First-principles data

According to r²SCAN+rVV10, nitrogen-doped polar orthorhombic ZrO₂ (space group Pca2_1), N on 3.12% of anion sites, compensating V_O on 1.56% of O sites (in-plane lattice fixed to that of the (001)-oriented polar phase under -2% biaxial strain, own lowest-energy orientation, Zr₃₂O₆₁N₂ supercell) has an ECN(Zr) of 6.6, a mean bond length at Zr sites of 2.144 angstrom, an ECN(O) of 3.4, a mean bond length at O sites of 2.142 angstrom, an ECN(N) of 3.8 and a mean bond length at N sites of 2.137 angstrom.